Q: What does HISS give for the oxygen self-interstitial (O<sub>i</sub>) in monoclinic indium gallium zinc oxide (P2/m, monoclinic) (with its cations ordered, net spin 1 μB at charge +1 and 0 μB at charge 0) (remark: this method missed its lab check)?
A: The transition level above valence band (+1/0) is 1.22 eV and the transition level below conduction band (+1/0) is 2.83 eV.